Crystal	Symmetry	Method	Result
AgAuSe4	P21/m, no. 11	r2SCAN+rVV10	formation energy -0.09 eV/atom
Tl2TeBr6	P4/mnc, no. 128	r2SCAN+rVV10	density 5.79 g/cm³